According to r²SCAN, monoclinic Ag2Cu3F8 (space group #12) has a net magnetic moment of 0.23 μB per atom.

According to r²SCAN, a (001) slab of MnAl2Ge (ca. 8 Å thick, in the ordered crystal's own setting) has a net magnetic moment of 0.20 μB per atom.